## MnCo7 [P-6m2]
TM results
density of states within about 0.2 eV of the Fermi level: 1.447 states/eV per atom
spin polarisation near the Fermi level: -2.83 %
largest spin moment on one atom: 1.710 μB

## LiCuZnHfS4 [P222, #16], uniaxial strain ∥ [010]: +2%
TPSS results
calculated smallest direct gap: 1.512 eV

## NiAs-type niobium monosulfide [P6_3/mmc, #194]
HSE12s results
density of states within about 0.2 eV of the Fermi level: 0.531 states/eV per atom
mean Fermi velocity: 6.766 10⁵ m/s

## Sb2Ga2Se3Te3 [P2/m, #10], [010], [100] shear strain component = +1.8%
HSE06+D3(BJ) results
calculated band gap: 0.00 eV

## SrV2O5 [Pmmn]
HSE results
energy of formation: -2.88 eV per atom

## Cr2Ta2C3 [C2/m, #12]
GGA-PBEsol results
density of states within about 0.2 eV of the Fermi level: 0.476 states/eV per atom
shear modulus (Hill average): 172.9 GPa
Young's modulus (Hill average): 427.2 GPa
Poisson's ratio (Hill average): 0.235
longitudinal speed of sound in a polycrystal: 6.684 km/s
transverse speed of sound in a polycrystal: 3.933 km/s

## GdNbS4 [C2/c, #15]
GGA-PBEsol results
net moment: 1.17 μB per atom

## Ni2AuSn [Amm2]
DFT-LDA results
remark: doubtful: it includes the strain energy of another functional's geometry
energy of formation: -0.05 eV per atom

## Y8CoAg2 [C2/m], +1.5% uniaxial strain along [001]
r²SCAN results
longest distance from Ag to its first shell of neighbours: 3.372 Å
mean transverse strain: -0.499 %

## TiRhAgSn [F-43m, #216]
MS1 results
energy of formation: -0.43 eV per atom

## K2PuCl6 [C2/m, #12]
GGA-PBEsol results
remark: without LO-TO splitting
top optical phonon: 291 cm⁻¹

## MgZn2Te3 [Cm, #8]
HSE results
energy relative to the Cc order: 3.081 meV/atom

## Ti2Fe2Rh2SiAl [P-4m2]
PBEsol+SOC results
calculated band gap: 0.00 eV

## MgCu2SiSSe3 [Cm, #8], biaxially strained by +0.8% in the (001) plane
PET-MAD-S 1.6 (machine-learned potential) results
energy relative to the unstrained cell: 0.603 meV/atom
mean in-plane stress, positive in tension: 0.563 GPa

## C3H6N10O3 [P1, #1]
r2SCAN+rVV10 results
calculated smallest direct gap: 1.649 eV

## Zn3SSe2 [P3m1, #156]
HSE results
calculated band gap: 2.55 eV

## Tl3MnCl5 [I4/mcm]
r2SCAN+rVV10 results
net moment: 0.56 μB per atom

## CaSe2 [C2/c]
r²SCAN results
calculated smallest direct gap: 0.726 eV

## Pb4Te2SSe [Cm]
GGA-PBEsol results
volume: 36.6 Å³ per atom

## ScV2 [P6/mmm]
SevenNet-l3i5 (machine-learned potential) results
remark: without LO-TO splitting
top optical phonon: 205 cm⁻¹

## CrPd3 [I4/mmm, #139], under 7.5 GPa pressure
r²SCAN results
density of states within about 0.2 eV of the Fermi level: 1.173 states/eV per atom
spin polarisation near the Fermi level: 67.68 %
largest spin moment on one atom: 3.437 μB

## Al3GaSe6 [Cm, #8], biaxially strained by +3% in the (001) plane
MGGAC results
mean electron mass: 0.49 electron masses

## Hf5FeZn4 [P4/mmm]
GGA-PBEsol results
volume: 16.8 Å³ per atom

## CuAu-I-type PtMn, biaxially strained by +1% in the (100) plane
r²SCAN results
largest spin moment on one atom: 4.134 μB
energy relative to the unstrained cell: 3.118 meV/atom
mean in-plane stress, positive in tension: 3.339 GPa
measured: unstrained PtMn (tetragonal, P4/mmm): ordered moment 4.3 μB (for Mn, 290 K)